Simulation summary

compound, case, theory, remark, r‡(C–H) for the reacting atoms [Å], r‡(H–Ru) for the reacting atoms [Å], r‡(C–Ru) for the reacting atoms [Å]
clean Ru(0001) surface, "reaction Ru(EtCp)2 → C14H17Ru* + H* (by C-H scission; Ru(EtCp)2 = bis(ethylcyclopentadienyl)ruthenium) at a full inhibitor layer of 1,2,4-triazole (bound by triazole → C2H3N3*; 3.8 per nm²), 1.57 nm² cell", r²SCAN+rVV10, "an unconfirmed saddle; the inhibitors move aside, over an unknown barrier", 1.59, 1.72, 2.30